Simulation summary

According to evGW@r2SCAN, C6H8B2O4 in P-1 (+2.4% biaxial strain in the (010) plane) has a calculated energy band gap of 6.6 eV.

At the B3PW91 level, Sn3Zr2SSe9 in P3m1 shows a calculated E_g^dir of 1.962 eV.

According to r2SCAN+rVV10, SnSiTe3 in P-31m (+1.5% biaxial strain in the (0001) plane, other dimensions held) has a mean nearest-neighbour distance of 2.600 Å, a distance from silicon to the closest atom in its first coordination shell of 2.325 Å and a maximum first-shell Si–neighbour separation r_max of 2.524 Å.

According to DFT (PBEsol), CdHgZn2Te4 in Pm has a S-wave velocity of the polycrystalline material of 1.694 km s⁻¹ and a Debye temperature (elastic) of 179.9 K.

According to PET-MAD-S 1.6 (machine-learned potential), Mg3Cd2HgTe6 in Cm has a heat of formation of -0.8 eV atom⁻¹.

According to DFT (PBEsol), ordered Nb3In0.5Ga0.5 in Pm-3 (+2.4% uniaxial strain along [111]) has an average volume per atom of 18 A^3/atom.

According to HSE06 hybrid DFT, Ti2N2S in P-3m1 has an average volume per atom of 12 A^3/atom.

According to r2SCAN-L, LaAlSi2 in P-3m1 (remark: doubtful: it includes the strain energy of another functional's geometry) has a heat of formation of -0.5 eV atom⁻¹.